Simulation summary

Calculations on CaMnRhP2 [I-4m2] with PBEsol yield a density of states within about 0.2 eV of the Fermi level of 0.430 states/eV per atom.
With PBEsol, we obtain for tetragonal Pd8Ag [I4/mmm] (+3.6% (001) biaxial strain) a density of states within about 0.2 eV of the Fermi level of 1.792 states/eV per atom, an energy relative to the unstrained cell of 13.25 meV/atom and a mean in-plane stress, positive in tension of 3.400 GPa.
Calculations on trigonal V2ReS4Se2 [P3m1] with optB88-vdW yield a density of states within about 0.2 eV of the Fermi level of 0.741 states/eV per atom, a spin polarisation near the Fermi level of -30.18 % and a largest spin moment on one atom of 0.781 μB.
Calculations on trigonal Pd3CuIn2 [P3m1] with BEEF-vdW (remark: doubtful) yield a density of states within about 0.2 eV of the Fermi level of 0.400 states/eV per atom.
Calculations on monoclinic CuSb [P2_1/m] (at a pressure of 4 GPa) with PBEsol yield a density of states within about 0.2 eV of the Fermi level of 0.389 states/eV per atom and a mean Fermi velocity of 9.948 10⁵ m/s.
Calculations on rhombohedral ordered Ge1.5Si0.5C3 [R3m] with vdW-DF2 yield a density of states within about 0.2 eV of the Fermi level of 0.141 states/eV per atom.
With r²SCAN, we obtain for orthorhombic Ti3CoPd2Ge3 [Amm2] a density of states within about 0.2 eV of the Fermi level of 0.755 states/eV per atom.
With r2SCAN+SOC, we obtain for tetragonal Cs2WCl4I2 [I4/mmm] (remark: doubtful: the average over energy may be far from the value at the Fermi level itself, and can even change the other way) a density of states within about 0.2 eV of the Fermi level of 1.022 states/eV per atom.
Calculations on trigonal TaHf2S2Se4 [P3m1] with r2SCAN+rVV10 yield a density of states within about 0.2 eV of the Fermi level of 0.290 states/eV per atom.
With BEEF-vdW, we obtain for orthorhombic ZrTa2Ti3Sn3 [Amm2] (keeping the Hf2ZrTi3Sn3 lattice) a density of states within about 0.2 eV of the Fermi level of 0.891 states/eV per atom.
With HISS, we obtain for cubic UV2 [Fd-3m] (ε = +4.5% along [001], all other strain components zero) a density of states within about 0.2 eV of the Fermi level of 1.241 states/eV per atom, an energy relative to the unstrained cell of 23.46 meV/atom and a uniaxial stress, positive in tension of 9.938 GPa.
With r²SCAN, we obtain for rhombohedral ordered GaAs0.4Sb0.6 [R3m] a density of states within about 0.2 eV of the Fermi level of 0.023 states/eV per atom.
Calculations on tetragonal U3Si2C2 [I4/mmm] with HSE06 (remark: doubtful: it relaxed to a cell whose proportions differ from the given one's by over 8%) yield a density of states within about 0.2 eV of the Fermi level of 0.434 states/eV per atom, a spin polarisation near the Fermi level of 0.73 % and a largest spin moment on one atom of 2.154 μB.
With optB88-vdW, we obtain for NbV2C2 [R-3m] (on the lattice of HfV2C2) a density of states within about 0.2 eV of the Fermi level of 0.582 states/eV per atom.
With rSCAN, we obtain for tetragonal Nb2TiMo [P4/mmm] (keeping the Nb2WMo lattice) a density of states within about 0.2 eV of the Fermi level of 1.274 states/eV per atom and a mean Fermi velocity of 4.067 10⁵ m/s.
With r²SCAN, we obtain for tetragonal FeCo4Sn5 [P4/mmm] a density of states within about 0.2 eV of the Fermi level of 0.330 states/eV per atom, a spin polarisation near the Fermi level of -19.36 % and a largest spin moment on one atom of 1.443 μB.
With N12, we obtain for trigonal Y2Pt3PdGa2 [P3m1] a density of states within about 0.2 eV of the Fermi level of 0.510 states/eV per atom.
With HSE06, we obtain for La4Ge2SSe [Cmmm] a density of states within about 0.2 eV of the Fermi level of 0.168 states/eV per atom, a shear modulus (Hill average) of 40.01 GPa, a Young's modulus (Hill average) of 100.0 GPa, a Poisson's ratio (Hill average) of 0.250, a longitudinal speed of sound in a polycrystal of 4.518 km/s and a transverse speed of sound in a polycrystal of 2.609 km/s.
Calculations on cubic ScAgLiAl [F-43m] with r²SCAN yield a density of states within about 0.2 eV of the Fermi level of 0.112 states/eV per atom, a shear modulus (Hill average) of 54.12 GPa, a Young's modulus (Hill average) of 132.8 GPa, an elastic constant C11 of 120.8 GPa, an elastic constant C12 of 61.12 GPa and an elastic constant C44 of 80.58 GPa.
With PBEsol, we obtain for trigonal CoCu [P-3m1] (at a pressure of 15 GPa) a density of states within about 0.2 eV of the Fermi level of 0.725 states/eV per atom, a spin polarisation near the Fermi level of -53.85 %, a largest spin moment on one atom of 1.562 μB, a magnetocrystalline anisotropy (positive for an easy axis) of 0.020 meV/atom, a magnetocrystalline anisotropy per volume (positive for an easy axis) of 0.323 MJ/m³ and an orbital moment of the most magnetic element of 0.063 μB.
With r²SCAN, we obtain for hexagonal U2Zr [P6/mmm] a density of states within about 0.2 eV of the Fermi level of 1.795 states/eV per atom and a mean Fermi velocity of 2.191 10⁵ m/s.
With HSE06+D3(BJ), we obtain for trigonal Sn3S4Te2 [P3m1] (keeping the Zr3S4Te2 lattice) a density of states within about 0.2 eV of the Fermi level of 0.165 states/eV per atom.
With r²SCAN, we obtain for tetragonal V4Pt3Co [P4/mmm] (keeping the V4Ru3Co lattice) a density of states within about 0.2 eV of the Fermi level of 1.113 states/eV per atom, a spin polarisation near the Fermi level of 28.06 % and a largest spin moment on one atom of 1.873 μB.
With PBEsol, we obtain for monoclinic La3Te2S2 [C2/m] a density of states within about 0.2 eV of the Fermi level of 0.313 states/eV per atom.